compound; space group; functional; result; experimental value
LiPSe2; Pc; r2SCAN meta-GGA; "effective hole mass m_h* along the direction of largest mass 15.69 m_e; energy separation between the highest and second-highest valence bands at the VBM k-point 0.27 eV; smallest splitting between the lowest and next conduction bands near the conduction band minimum 0.04 eV; smallest energy separation to the next band among states near the valence band maximum 0.19 eV; average effective mass of the heavier carrier 0.73 m_e"; -
CsI; Fm-3m; HSE06 hybrid DFT; theoretical bandgap 4.99 eV; CsI (Pm-3m): band gap 6.4 eV
BiSeCl; Pnma; r2SCAN+rVV10; "calculated density 6.74 g/cm3; decomposition energy (negative if stable) -34 meV atom⁻¹; cohesive energy per atom 3.01 eV/atom"; -
Ag3GeS3Cl; Cmc21; r2SCAN meta-GGA; mean atomic volume 23.0 Å³/atom; -
ZnAgKS2; I-4m2; r2SCAN meta-GGA; mean atomic volume 22.1 Å³/atom; -
NbNaO2F2; Pc; r2SCAN+rVV10; net magnetic moment μ 0.00 Bohr magnetons per atom; -
Sr3NiO4; Immm; r2SCAN+U+rVV10; net magnetic moment μ 0.00 Bohr magnetons per atom; -
SnAgSm3S7; P63; r2SCAN, for one domain at 0 K; magnitude of the longitudinal piezoelectric coefficient d_33 along c 70.2 pC/N; -